Crystal & Symmetry & Theory & Result \\
\hline
Lu$_3$AlO$_6$ & R$\bar{3}$, rhombohedral & r2SCAN meta-GGA & m$_n$* parallel to the (001) plane 0.41 m_e; effective electron mass in the c direction 0.42 m_e \\
Ca$_3$Rh$_2$Pd$_2$As$_4$ & P$\bar{3}$m1, trigonal & r2SCAN meta-GGA & CIELAB lightness L* 74; a* value -2; b* value 2; colour coordinate C* (CIELAB) 3 \\